Computed values

Task: estimate the r2SCAN+rVV10 result for MeOH adsorbed on AlN(10-10), with one OH on each top Al and one H on each top N (coverage 1.08 per nm², intact) (remark: the surface is metastable, as it has a lower form).
Answer: shortest O-H···O hydrogen bond length, from the adsorbate's H to the acceptor 1.65 Å, maximum change in O–H bond length upon adsorption 0.032 Å, maximum change in C–H bond length upon adsorption 0.006 Å and maximum change in C–O bond length upon adsorption 0.003 Å